Simulation summary

crystal & space group & method & result \\
\hline
CuMoO4 (copper molybdate) & P2_1/c & r2SCAN shifted to the HSE06 gap & refractive index along c* at a wavelength of 589 nm 2.10; refractive index along the b axis at 589 nm 2.14; refractive index at 589 nm for light polarized along a 2.23 \\
Br6 Ca2 F1 Rb3 & I4/mmm & r2SCAN+rVV10 shifted to the HSE06 gap & RI at 589 nm (polarization ⊥ c) 1.68; n (E ∥ c, λ = 589 nm) 1.66 \\
chalcopyrite InGaP2 & - & r2SCAN shifted to the HSE06 gap & RI at 589 nm (polarization ⊥ c) 3.44; n (E ∥ c, λ = 589 nm) 3.43 \\
La1 Ni2 O4 & C2/c & r2SCAN+U shifted to the HSE06 gap & refractive index at 589 nm at 3° to the c axis 2.14; index of refraction at 589 nm approximately perpendicular to the bc-plane 2.68; refractive index along the b axis at 589 nm 2.76 \\
Br8 Cs1 Sb1 Zn2 & R-3 & r2SCAN+rVV10 shifted to the HSE06 gap & RI at 589 nm (polarization ⊥ c) 2.18; n (E ∥ c, λ = 589 nm) 2.19 \\
C10H11NOS & P-1 & r2SCAN+rVV10 shifted to the HSE06 gap & n(589 nm) at 24° from the b axis 1.61; refractive index at 589 nm at 28° to the c axis 1.86; index of refraction at 589 nm along a principal axis tilted 35° from a 1.94 \\
Ba2CaMg3F12 & R-3m & r2SCAN shifted to the HSE06 gap & RI at 589 nm (polarization ⊥ c) 1.47; n (E ∥ c, λ = 589 nm) 1.48 \\
Br6 Na1 Rb1 Re1 & P-31c & r2SCAN+rVV10 shifted to the HSE06 gap & RI at 589 nm (polarization ⊥ c) 1.92; n (E ∥ c, λ = 589 nm) 1.91 \\